First-principles data

## 4H polytype of SiC (P6₃mc) in which oxygen occupies 1.56% of the silicon sites (7.6×10²⁰ dopants per cm³), neutral dopants in a periodic supercell, hexagonal site with 4 C neighbours, lattice fixed at the undoped host's r2SCAN values, site symmetry m, without spin-orbit coupling
TASK on r2SCAN geometries results
remark: not checked against measurements; another form is close in energy, and other methods may prefer it
net magnetic moment per dopant: 2 μ_B
spin magnetic moment at the O site: 0.14 μ_B
magnetic moment on the neighbours of O: 0.85 μ_B